DFT results

Crystal & Symmetry & Functional & Result \\
\hline
RbTlSe3 & Cmc21 & r2SCAN+rVV10 & m_h* along a 1.0 m0; c-axis hole effective mass 2.1 m0; b-axis hole effective mass 2.1 m0 \\
Rb5InI6 & C2/m & r2SCAN+rVV10 & hole effective mass along a direction 8° from [101] 2.9 m0; hole effective mass along a direction 8° from [10−1] 6.5 m0; b-axis hole effective mass 18 m0 \\
PaZrI4 & Cm & r2SCAN+rVV10 & hole effective mass along a direction 18° from [101] 2.0 m0; b-axis hole effective mass 2.3 m0; hole effective mass along a direction 25° from [10−1] 4.0 m0 \\
Zn2(O2)F4 & C2/m & r2SCAN+rVV10 & m_h* along a 4.2 m0; b-axis hole effective mass 12 m0 \\
K2NaCdCl5 & Cmc21 & r2SCAN+rVV10 & m_h* along a 3.1 m0; c-axis hole effective mass 28 m0; b-axis hole effective mass 46 m0 \\
Ti2VCl6 & C2/m & r2SCAN+U+rVV10 & b-axis hole effective mass 6.5 m0 \\
ZnMnBr4 & R-3m & r2SCAN+U+rVV10 & m* of holes parallel to the (001) plane 1.6 m0; c-axis hole effective mass 25 m0 \\
thulium orthochromite & Pnma & r2SCAN+U & m_h* along a 3.4 m0; c-axis hole effective mass 3.9 m0; b-axis hole effective mass 4.2 m0 \\
MgCoSi2O6 & C2/c & r2SCAN+U & c-axis hole effective mass 5.2 m0; b-axis hole effective mass 43 m0 \\
CsNaPdSb2 & Cmcm & r2SCAN+rVV10 & c-axis hole effective mass 0.35 m0; b-axis hole effective mass 1.6 m0; m_h* along a 2.5 m0 \\
Rb3Dy2YS6 & C2/m & r2SCAN+rVV10 & b-axis hole effective mass 0.66 m0; m_h* along a 0.66 m0; effective hole mass along the ab-plane normal 4.5 m0 \\
α-potassium bifluoride & - & DFT-r2SCAN & m* of holes parallel to the (001) plane 4.5 m0 \\